crystal	case	theory	remark	result
[Co(NH3)3(OH)]⁺(aq)	tetrahedral, quartet	ωB97M-V/SMD//B3LYP-D4 with no outer waters	-	WBI(Co–NH3) 0.25; Wiberg bond index (WBI) between Co and the hydroxo ligand 0.38
aqueous [Co(NH3)3(H2O)3]³⁺	octahedral, singlet	ωB97M-V/SMD//B3LYP-D4 with no outer waters	a species may have a lower form	WBI(Co–NH3) 0.50; Wiberg bond index for Co–O(aqua) 0.27
aqueous [Co(NH3)2(OH)(H2O)3]⁺	octahedral, quartet	ωB97M-V/SMD//B3LYP-D4 with no outer waters	-	WBI(Co–NH3) 0.20; Wiberg bond index (WBI) between Co and the hydroxo ligand 0.33; Wiberg bond index for Co–O(aqua) 0.12